DFT results

crystal  symmetry  system  theory  remark  result  experiment
SnCuO₂  P4mm  two-dimensional crystal, 4 layers  PBE+D3(BJ)  doubtful  density of states N(E) averaged over approximately EF ± 0.2 eV 0.382 states/eV per atom  -
Nb₂O₅  Pbam  -  DFT-PBEsol  -  enthalpy of formation -2.69 eV per atom  Nb2O5 (phase not stated): formation enthalpy -1939 kJ/mol, or -2.871 eV/atom (298 K)